Crystal; Symmetry; Case; Theory; Result
Hg3PI3; Pm; -; DFT-PBEsol; volume per atom 35.0 Å³/atom
Cs₃AuI₂; I4/mmm; in the unit cell of Rb₃AuI₂; DFT (LDA); "average high-frequency dielectric constant 3.822; mean long-wavelength refractive index 1.955; optical birefringence (extraordinary minus ordinary) 0.000"
MgHfAg₄; Cmmm; pressure: 1.5 GPa; OFR2; average DOS within approximately ±0.2 eV of the Fermi level 0.392 states/eV per atom
beta1-Ni₃Si; -; -; r²SCAN-L; volume per atom 10.6 Å³/atom